1. low-density amorphous InGaZnO$_4$ (4.75 g/cm³), Zn atom (bonded to 3 O and 1 H; to 4 O without the defect; 1.79 Å from the defect) at an O vacancy holding one H (charge +1; as H on metal; the missing O was bonded to 1 In, 1 Ga and 1 Zn; nearest metals Zn at 1.8 Å, Ga at 2.2 Å, In at 2.2 Å, Ga at 3.2 Å and Zn at 3.7 Å): HSE06 on r2SCAN geometries (remark: such values missed their lab check; a learned potential made the glass) ⁶⁷Zn NQCC (C_Q) 26.1 MHz